DFT results

According to DFT (PBEsol), randomly distributed Zr_Si substitutional defects in orthorhombic zirconium disilicide (space group No. 63) (concentration 18% on the silicon sublattice, 11.8 per 100 sites overall) (remark: the lattice partly rebuilt itself on relaxing; a cell changed shape, which a film might not allow) has a typical nearest-neighbour Zr–Zr separation of 2.94 Å, a typical nearest-neighbor distance from Zr to Si of 2.68 Å and a typical nearest-neighbour Si–Si separation of 2.47 Å.